First-principles data

Cu3Sn2Sb (copper tin antimonide) [P4/mmm, tetragonal]; LAK (remark: doubtful: it includes the strain energy of another functional's geometry); ΔEf 0.41 eV per atom
CaPd3B (calcium palladium boride) [Pm-3m, cubic]; HSE06; ΔEf -0.66 eV per atom
Hg4PbSe2Te3 [I-4m2, tetragonal]; r2SCAN; ΔEf -0.20 eV per atom
Fe6MnGe [P4/mmm]; PBEsol; ΔEf -0.04 eV per atom
Se5Sn5TeZn [Pmm2, orthorhombic]; r2SCAN; ΔEf -0.37 eV per atom
Y2IrCo [P4/mmm]; PBEsol; ΔEf -0.45 eV per atom
Nb2S2Se8W3 [P3m1, trigonal]; rev-vdW-DF2; ΔEf -0.58 eV per atom
Cs4Sr2Cl4IBr3 [Amm2]; HSE06 (remark: doubtful: it includes the strain energy of another functional's geometry); ΔEf -2.23 eV per atom
AgZnTe2 (silver zinc telluride) [Amm2, orthorhombic]; HSE06 (remark: doubtful: it includes the strain energy of another functional's geometry); ΔEf -0.23 eV per atom
SrCuSF [P4/nmm]; HSE06; ΔEf -2.25 eV per atom
FeNi5 [P-62m]; r2SCAN; ΔEf -0.05 eV per atom
HgZn4S2Te3 [Cm]; PET-OMAD-S (machine-learned potential); ΔEf -0.45 eV per atom